Simulation summary

When the polar dissociation of an isolated RuH(PF3)4 molecule to RuH(PF3)3⁺ and PF3⁻ by electron impact is calculated with r2SCAN-D4//ωB97X-D3(BJ) (remark: not checked against measurements), the 0 K thermochemical limit for the reaction is 9.31 eV.

We ran ωB97M-V//ωB97X-D3(BJ) on the gas-phase dissociative ionization e⁻ + MoO2Cl(NEtMe) → MoOCl(NEtMe) + O⁺ + 2 e⁻ (remark: not checked against measurements; a ground state's spin is unsure) and found that its 0 K thermochemical limit for the reaction is 20.04 eV.

We ran B2GP-PLYP-D3(BJ)//ωB97X-D3(BJ) on the gas-phase ion-pair formation e⁻ + Zr(NEtMe) → Zr⁻ + NEtMe⁺ (rearranged) + e⁻ (remark: not checked against measurements; a ground state's spin is unsure; an atom's spin-orbit lowering may be too small) and found that its 0 K thermochemical limit for the reaction is 8.49 eV.

We ran PBE0-D3(BJ)//ωB97X-D3(BJ) on the gas-phase reaction e + InH3(CO) → InH3⁺ + CO + 2e (dissociative ionization, cation as a weakly bound fragment complex) (remark: not checked against measurements) and found that its 0 K thermochemical limit for the reaction is 9.71 eV.

We ran PBE0-D3(BJ)//ωB97X-D3(BJ) on the gas-phase ion-pair formation e⁻ + Rh(NH2)(chd) → Rh(chd)⁺ + NH2⁻ + e⁻ (chd: 1,3-cyclohexadiene) (remark: not checked against measurements) and found that its 0 K thermochemical limit for the reaction is 8.73 eV.

When the gas-phase ion-pair formation e⁻ + MeCH=NH → CH2CHNH⁺ (rearranged) + H⁻ + e⁻ (parent molecule: ethanimine) is calculated with r2SCAN-D4//ωB97X-D3(BJ) (remark: not checked against measurements), the 0 K thermochemical limit for the reaction is 11.35 eV.

When the gas-phase reaction e + SnS → Sn⁺ + S + 2e is calculated with ωB97M-V//ωB97X-D3(BJ) (remark: not checked against measurements), the 0 K thermochemical limit for the reaction is 11.82 eV.

We ran CCSD(T)//ωB97X-D3(BJ) on the gas-phase ion-pair formation e⁻ + SiH3(nBu) → SiH2(nBu)⁺ + H⁻ + e⁻ (remark: not checked against measurements) and found that its 0 K thermochemical limit for the reaction is 9.90 eV.